DFT results

Crystal & Case & Functional & Remark & Segregation energy from the same defect in bulk Al3Sc (negative if bound) [eV] \\
\hline
diffusion of the pair of substitutional Cl and a vacancy on Al sites along the Σ3 (112)[1-10] symmetric tilt grain boundary in L12 Al3Sc & - & r2SCAN & not checked against measurements & -1.78 \\
diffusion of the interstitial H along the coincidence interface of Al3Sc(111) with N-terminated TiN(111) & matched at 1:4 surface cells, rotated by 0°, TiN strained by -3.4% and -3.4% & r2SCAN & this method missed its lab check; an idealized interface & -0.90 \\
diffusion of the pair of substitutional S and a vacancy on Al sites along the coincidence interface of Al3Sc(111) with Si-terminated 3C-SiC(111) & matched at 4:13 surface cells, rotated by 13.9°, SiC strained by 4.1% and 4.1% & r2SCAN & this method missed its lab check; an idealized interface & -2.28 \\